DFT results

Q: What does r²SCAN+rVV10 give for the band of the Si-O stretch of OH bonded to Si (mixed with the motion of the slab's own bonds; bend of OH bonded to Si; 5 modes per cell) at the reacting site before the step Hf-O-H* + TiCl4 → Hf-O-TiCl3* + HCl (earlier: HfCl4 binds at O-H and loses Cl as HCl, then H2O replaces the grafted group's Cl with OH, releasing HCl (three times)) on α-cristobalite SiO2(101) surface with 4.9 single silanol groups per nm² (cell area 1.6 nm²)?
A: The mean internuclear distance r of the bonds taking part in the stretch is 1.620 Å, the longitudinal interatomic force constant (Cartesian IFC) of the bond is 27.8 eV/Å² and the contrib. of named motion to band is 65 %.